Computed values

rev-vdW-DF2 run on reaction Al(N(CH3)2)2I* → Al(N(CH3)2)I* + N(CH3)2* on Al/Cu-terminated θ-CuAl2(101) (remark: this method puts whole depositions too far uphill) finished: reaction energy with each species adsorbed separately = 0.10 eV
rev-vdW-DF2//r2SCAN+rVV10 run on OH-terminated β-Ga2O3(010) with 5.8 terminal OH/nm² plus 5.8 bridging OH/nm², reaction O-H* + WF6 → O-WF5* + HF (first ligand exchange), A = 1.37 nm² per surface cell (remark: not checked against measurements) finished: reaction energy from separated reactants to separated products = -0.35 eV, best-site reaction energy including product desorption, from separated reactants to separated products (best of the sites found) = -0.73 eV, ΔE_rxn from the separated reactants to the adsorbed products, prior to desorption = -0.85 eV, energy needed to release the adsorbed product into the gas phase = 0.49 eV
optB88-vdW//rev-vdW-DF2 run on dissociation of adsorbed CH2CHCCH into adsorbed CHCHCCH and H on Ir(100) (remark: not checked against measurements) finished: reaction energy with each species adsorbed separately = -0.23 eV
ωB97M-V//r2SCAN+rVV10 run on LaF3 (0001), ligand transfer F* + Al(CH3)3 → CH3* + AlF(CH3)2, which hands CH3 to a top La atom (originally bonded to 9 F; already with 1 CH3 in place of as many F), surface area of 1.33 nm² per cell (remark: not checked against measurements; the ligand ends on another atom) finished: reaction energy from the separated reactants to the separated products = 0.80 eV, energy of the desorbed gaseous product relative to its adsorbed state = 0.98 eV
rev-vdW-DF2 on r2SCAN+rVV10 geometries run on non-crystalline As2Se3, reaction Se-Se + HCl → Se-Cl + H-Se of one molecule with one Se-Se bond, mean value for 2 representative bonds (remark: the same calculation in r2SCAN+rVV10 missed its lab check on reaction energies; a learned potential made the glass; many such bonds gave no path; includes a settling of the glass itself; at some sites it includes a settling of the glass itself) finished: ΔEr with respect to the isolated gas molecule and the empty glass host (exothermic if < 0) = 0.57 eV
rev-vdW-DF2//r2SCAN+rVV10 run on amorphous SiO2 surface bearing 4.1 OH groups per nm², reaction O-H* + O-Sb(OEt)2* → (O)2Sb(OEt)* + EtOH (later ligand exchange; following O-H* + Sb(OEt)3 → O-Sb(OEt)2* + EtOH; the grafted Sb is bonded to one O of the surface), A = 1.45 nm² per surface cell (remark: not checked against measurements; one patch of a glass that a learned potential made) finished: energy of reaction to the separated products = 0.77 eV, E_rxn, adsorbed final state, no desorption = 0.56 eV, energy needed to release the adsorbed product into the gas phase = 0.21 eV
RPBE//r2SCAN+rVV10 run on stepped Si(001)-(2×1) (rebonded SB steps, otherwise clean), reaction CH3* + H* → CH4(g) (recombinative desorption) at two neighbouring rebonded atoms at a step's foot (Ge-CH3 and Ge-H), A = 4.73 nm² per surface cell (remark: not checked against measurements; a structure isn't fully relaxed; its electronic state is in doubt; other bonds change too; the steps were kept buckled, though a level form with spins is lower in some methods) finished: energy of reaction to the separated products = 0.45 eV, energy needed to release the adsorbed product into the gas phase = -0.27 eV
rev-vdW-DF2 run on NH2* + O* → NH* + OH* step on the (110) surface of RuAl with mixed Al/Ru termination (remark: not checked against measurements) finished: reaction energy with each species adsorbed separately = 0.04 eV
rev-vdW-DF2 run on SiCl2N(CH3)2* → SiClN(CH3)2* + Cl* on the Ni/Si-terminated NiSi(010) surface (lattice parameters b < a < c) (remark: not checked against measurements) finished: reaction energy with each species adsorbed separately = -0.81 eV
rev-vdW-DF2//r2SCAN+rVV10 run on Br/Ge(100)-(2×1) with Br-Ge-Ge-Br dimers, etch step (*Ge)GeBr3 + HCl(g) → *GeH + GeBr3Cl(g) (HCl breaking the last Ge-Ge back bond; once the site has reacted with 2 Br2), simulation cell of 1.28 nm² (remark: not checked against measurements; includes the strain of a crowded layer; may include the relief of strain in an etched pit; other bonds change too) finished: reaction energy from separated reactants to separated products = -1.69 eV, ΔE (separated reactants → adsorbed products) = -1.99 eV, energy required to desorb the volatile reaction product = 0.30 eV
HSE06-D3(BJ)//r2SCAN+rVV10 with a ωB97M-V cluster correction run on β-Si3N4(0001) with 6.0 NH2 and 6.0 NH per nm², etch step (*N)2(*NH)Si(OH) + HCl(g) → (*N)2(*NH)SiCl + H2O(g) (HCl replacing OH), 1.50 nm² cell (remark: not checked against measurements) finished: reaction energy from separated reactants to separated products = 0.27 eV, ΔE (separated reactants → adsorbed products) = -0.15 eV, energy required to desorb the volatile reaction product = 0.43 eV
rev-vdW-DF2 run on scission of a ring bond in cyclo[CH(O)CHCHCHCH]*, yielding CHCHCHCHCHO*, on Pt(111) (remark: not checked against measurements) finished: reaction energy with each species adsorbed separately = -0.12 eV
ωB97M-V//r2SCAN+rVV10 run on bare anatase TiO2(001), etch step *Ti + *OH + HBr(g) → *Ti-Br + H2O(g) (HBr turning OH into H2O; once the site has reacted with 1 HBr), 1.28 nm² cell (remark: not checked against measurements; other bonds change too; the surface is metastable, as it has a lower form) finished: energy of the separated products relative to the separated reactants, at the most favourable site found = -0.21 eV
optB88-vdW//rev-vdW-DF2 run on the reaction CHCHCCH* → C2H2* + CHC* on Hf/N-terminated HfN(100) (remark: not checked against measurements) finished: reaction energy with each species adsorbed separately = 0.61 eV
r2SCAN+rVV10//rev-vdW-DF2 run on reaction SiF* + H* → HF* + Si* on Co/Si-terminated CoSi2(110) (remark: not checked against measurements) finished: reaction energy with each species adsorbed separately = 2.13 eV
r2SCAN+rVV10 run on non-crystalline LaAlO3, reaction Al-O + H2O → Al-OH + H-O of one molecule with one Al-O bond, at one 1.76 Å bond picked for a low transition state and for a low product, with the attacked Al bonded to 4 O, and the leaving O to 2 Al and 1 La at angles of 95° and 121° to the bond (remark: this method missed its lab check on reaction energies; a learned potential made the glass; other bonds change too; the search is unsure in glasses with a metal; the attacked bond doesn't fully break; the energy may include a settling of the glass) finished: ΔEr with respect to the isolated gas molecule and the empty glass host (exothermic if < 0) = -1.64 eV